transition-state theory on HSE06-D3(BJ)//r2SCAN+rVV10 gives the reaction O-H* + Ru(EtCp)(NC4H4) → O-Ru(EtCp)* + pyrrole (Ru(EtCp)(NC4H4) = (ethylcyclopentadienyl)(pyrrolyl)ruthenium) at a full inhibitor layer of (dimethylamino)trimethylsilane (bound by SiMe3(NMe2) + H* → SiC3H9* + C2H7N; 0.7 per nm²) on methylated a-SiO$_{2}$ representing SiOCH, with surface densities of 2.8 nm⁻² for Si-CH$_{3}$ and 1.4 nm⁻² for OH (1.45 nm² surface unit cell, gas-phase pressure of 10 Pa) (remark: not checked against measurements; one patch of a glass that a learned potential made; the slab may have a lower form; with estimated vibrations) an Arrhenius activation energy for product desorption into the gas phase at 250 °C of 0.80 eV and a decadic logarithm of the rate constant for release of the gaseous product from the surface in s⁻¹ at 250 °C of 9.7.